harmonic transition-state theory on RPBE//rev-vdW-DF2 run on reaction MoO2(acac)2* → MoO2(CH3C(O)CC(CH3)O)(acac)* + H* on Mo(110) precovered with 9.1 H per nm², 1.75 nm² cell, acac: acetylacetonate (remark: may be too fast, as any rise to the separated fragments isn't counted) finished: log10 k_fwd (s⁻¹) at 200 °C = 7.4, log10 k_fwd (s⁻¹) at 300 °C = 8.3, log10 k_fwd (s⁻¹) at 400 °C = 9.0, log10 of the reactive uptake coefficient at 300 °C, excluding site blocking by the layer = 0.0
harmonic transition-state theory on rev-vdW-DF2 run on bond scission of adsorbed CHCHCHCCCHO that gives CCHCHCCCHO* and H* on rhodium (211) (remark: this method missed its lab check on barriers) finished: log10 k_fwd (s⁻¹) at 200 °C = 10.2, log10 k_fwd (s⁻¹) at 300 °C = 10.7, log10 k_fwd (s⁻¹) at 400 °C = 11.1, base-10 logarithm of the per-site reverse rate constant in s⁻¹ at 300 °C and unit coverages = 6.2
harmonic transition-state theory on r2SCAN+rVV10//rev-vdW-DF2 run on reaction CO* → C* + O* on Si-terminated tetragonal MoSi2(112) (remark: the same calculation in rev-vdW-DF2 missed its lab check on barriers; the surface itself rearranges) finished: log10 k_fwd (s⁻¹) at 200 °C = 5.6, log10 k_fwd (s⁻¹) at 300 °C = 6.7, log10 k_fwd (s⁻¹) at 400 °C = 7.5, base-10 logarithm of the per-site reverse rate constant in s⁻¹ at 300 °C and unit coverages = 1.1, log10 γ at 300 °C, γ = reaction probability per gas-surface collision = -3.4
harmonic transition-state theory on RPBE//rev-vdW-DF2 run on bond scission of adsorbed CH3C(O)NCH that gives CH3C(O)NC* and H* on copper (111) finished: log10 k_fwd (s⁻¹) at 200 °C = 8.8, log10 k_fwd (s⁻¹) at 300 °C = 9.7, log10 k_fwd (s⁻¹) at 400 °C = 10.4, base-10 logarithm of the per-site reverse rate constant in s⁻¹ at 300 °C and unit coverages = 6.9
harmonic transition-state theory on optB88-vdW//rev-vdW-DF2 run on the reaction Ti(N(CH3)2)2Cl* → Ti(N(CH3)2)2* + Cl* on Si-terminated C49-TiSi2(021) (axes a < c < b) (remark: the same calculation in rev-vdW-DF2 missed its lab check on barriers) finished: log10 k_fwd (s⁻¹) at 200 °C = 8.1, log10 k_fwd (s⁻¹) at 300 °C = 9.1, log10 k_fwd (s⁻¹) at 400 °C = 9.9, base-10 logarithm of the per-site reverse rate constant in s⁻¹ at 300 °C and unit coverages = 8.2
harmonic transition-state theory on optB88-vdW//rev-vdW-DF2 run on reaction Ni(cyclo[C(CHCH3)CHCHCHCH])(EtCp)* → Ni(EtCp)* + cyclo[C(CHCH3)CHCHCHCH]* on Ni(111) (remark: the same calculation in rev-vdW-DF2 missed its lab check on barriers) finished: log10 k_fwd (s⁻¹) at 200 °C = 10.7, log10 k_fwd (s⁻¹) at 300 °C = 11.1, log10 k_fwd (s⁻¹) at 400 °C = 11.5, base-10 logarithm of the per-site reverse rate constant in s⁻¹ at 300 °C and unit coverages = 6.9
harmonic transition-state theory on optB88-vdW//rev-vdW-DF2 run on splitting of chemisorbed CH3CH(CH3)NH into adsorbed CH3CH(CH3)N and a hydrogen adatom on Al-terminated θ-CuAl2(001) (remark: the same calculation in rev-vdW-DF2 missed its lab check on barriers) finished: log10 k_fwd (s⁻¹) at 200 °C = 2.5, log10 k_fwd (s⁻¹) at 300 °C = 4.4, log10 k_fwd (s⁻¹) at 400 °C = 5.7, base-10 logarithm of the per-site reverse rate constant in s⁻¹ at 300 °C and unit coverages = 0.3
harmonic transition-state theory on optB88-vdW//rev-vdW-DF2 run on CH3N* → CH2N* + H* on the Si-terminated CoSi2(111) surface (remark: the same calculation in rev-vdW-DF2 missed its lab check on barriers) finished: log10 k_fwd (s⁻¹) at 200 °C = 5.9, log10 k_fwd (s⁻¹) at 300 °C = 7.0, log10 k_fwd (s⁻¹) at 400 °C = 7.7, base-10 logarithm of the per-site reverse rate constant in s⁻¹ at 300 °C and unit coverages = 5.6
harmonic transition-state theory on rev-vdW-DF2 run on the reaction AlH2Cl* → AlH2* + Cl* on Al/Ni-terminated NiAl(110) (remark: this method missed its lab check on barriers; no saddle was found on the path) finished: log10 k_fwd (s⁻¹) at 200 °C = 8.4, log10 k_fwd (s⁻¹) at 300 °C = 9.4, log10 k_fwd (s⁻¹) at 400 °C = 10.1, base-10 logarithm of the per-site reverse rate constant in s⁻¹ at 300 °C and unit coverages = 13.1, log10 γ at 300 °C, γ = reaction probability per gas-surface collision = 0.0
harmonic transition-state theory on optB88-vdW//rev-vdW-DF2 run on reaction Ru(dmbd)(CO)3* → Ru(CO)3* + dmbd* on Ru(0001) precovered with 3.8 NH per nm², 1.59 nm² cell, dmbd: 2,3-dimethylbutadiene (remark: the same calculation in rev-vdW-DF2 missed its lab check on clean surfaces' barriers; a lower path may have been missed; only an estimate, as no saddle converged; may be too fast, as any rise to the separated fragments isn't counted) finished: log10 k_fwd (s⁻¹) at 200 °C = -5.0, log10 k_fwd (s⁻¹) at 300 °C = -1.8, log10 k_fwd (s⁻¹) at 400 °C = 0.5, log10 of the reactive uptake coefficient at 300 °C, excluding site blocking by the layer = 0.0
harmonic transition-state theory on optB88-vdW//rev-vdW-DF2 run on reaction CHC* + O* → C2* + OH* on the Ir(111) surface (remark: the same calculation in rev-vdW-DF2 missed its lab check on barriers) finished: common logarithm of the rate constant of the forward reaction in s⁻¹ per site, at 200 °C and unit coverages = -3.0, common logarithm of the rate constant of the forward reaction in s⁻¹ per site, at 300 °C and unit coverages = -0.2, common logarithm of the rate constant of the forward reaction in s⁻¹ per site, at 400 °C and unit coverages = 1.8, base-10 logarithm of the per-site reverse rate constant in s⁻¹ at 300 °C and unit coverages = 8.3
harmonic transition-state theory on optB88-vdW//rev-vdW-DF2 run on the reaction Mo(NH3)Br4* → Mo(NH3)Br3* + Br* on Mo/N-terminated β-Mo2N(001) (remark: the same calculation in rev-vdW-DF2 missed its lab check on barriers; further bonds break past the saddle) finished: log10 k_fwd (s⁻¹) at 200 °C = 11.3, log10 k_fwd (s⁻¹) at 300 °C = 11.5, log10 k_fwd (s⁻¹) at 400 °C = 11.7, base-10 logarithm of the per-site reverse rate constant in s⁻¹ at 300 °C and unit coverages = 9.4